{"formula": "V3Ag2S6Se", "sg": "P-62m", "xc": "PBEsol+DMFT", "largest long-lived d-shell local moment in the paramagnetic state [μB]": 0.349, "largest instantaneous d-electron local moment [μB]": 1.830, "quasiparticle mass enhancement": 1.369}